1. ordered Mg1.5Zn0.5Au in Cmmm, No. 65: r2SCAN cell volume per atom 17.3 Å3/atom
2. C6H6N4O2 in P-1, No. 2, at a pressure of 2 GPa: r²SCAN+D3(BJ) conduction-band effective mass 2.38 m_e